| formula | space group | theory | shortest Al–As bond length [Å] | shortest Ga–As bond length [Å] |
|---|---|---|---|---|
| CuAu-ordered Ga0.5Al0.5As | P-4m2, no. 115 | DFT (r2SCAN) | 2.45 | 2.46 |